Simulation summary

Formula; System; Theory; Remark; on-site spring constant k_min of molybdenum in the most compliant direction [eV/Å²]; Mo self-force constant in the principal direction of intermediate stiffness [eV/Å²]; on-site force constant of Mo along the stiffest direction [eV/Å²]
4H-SiC; silicon-site molybdenum (Mo_Si), polytype 4H, Si k-site, defect charge +1, spin S = 1/2; HSE06; "rough, as its electronic state depends on the k-points; the force constants are rough"; 21.1; 25.7; 34.1